DFT results

| Compound | Space group | Case | Functional | Remark | Result |
|---|---|---|---|---|---|
| ordered NiSb₀.₅As₀.₅(11-20) surface | P-6m2 | 9.4 Å thick layer | DFT-r2SCAN | - | electronic density of states near the Fermi level (within about 0.2 eV) 0.565 states/eV per atom |
| intermetallic LuGa₃ | - | (111)-oriented film, thickness ≈ 10 Å | PBE+D3(BJ) | - | electron work function 4.0 eV |
| C4 N2 Nb3 Ta3 | Pm | - | DFT-PBE | doubtful: the cell and its end members may not have kept one structure | E_mix (ref. TaNbN₂ and TaNbC₂, both Pm) -18.14 meV/atom |
| 1T-SnSe2 | P-3m1 | sheet, 1 layer | SevenNet-l3i5+D3(BJ) (machine-learned potential) | - | E_f -0.3 eV/atom |
| C4 Ge2 Si5 Sn1 | P3m1 | neutral silicon antisite on the germanium site (Si_Ge) (3-fold site), vs. pure elements, 36 atoms/cell | DFT-PBE | - | formation energy -0.3 eV |
| Pt4GeSi3 | Pm | neutral H interstitial, 32-atom cell, from the pure elements | DFT-PBE | doubtful: it includes the strain energy of another functional's geometry | formation energy 1.6 eV |
| As1 In4 P1 Sb2 | Pm | neutral vacant arsenic site (Vac_As), periodic cell with 32 atoms | PBEsol+D3(BJ) | doubtful | total magnetization of the cell 0.027 μ_B; maximum local spin moment 0.002 μ_B |
| titanium silicide TiSi | Cmmm | tungsten substitutional on titanium (W_Ti), on 1 of 16 sublattice sites | revPBE | doubtful: it includes the strain energy of another functional's geometry | substitution energy E_sub 1.3 eV |
| intermetallic Fe₆Co₄NiPt | C2/m | - | DFT-PBEsol | - | average nearest-neighbor distance around Ni (CN = 12) 2.526 Å; average nearest-neighbor distance around Pt (CN = 12) 2.555 Å |
| intermetallic RhCuAl₄ | I422 | lithium substitutional on copper (Li_Cu), on 1 of 4 sublattice sites | SevenNet-l3i5 (machine-learned potential) | - | substitution energy E_sub 0.5 eV |
| Au | Im-3m | (110) surface, 6.9 Å film | DFT-PBEsol | - | mean nearest-neighbour distance 2.802 Å; height difference between the highest and lowest nuclei in the film 4.572 Å; shortest interatomic distance d_min 2.802 Å |
| bismuth antimonide BiSb | P2₁/m | (010) facet, 6.7 Å thick layer | DFT-PBE | - | calculated direct gap Eg,dir 0.539 eV |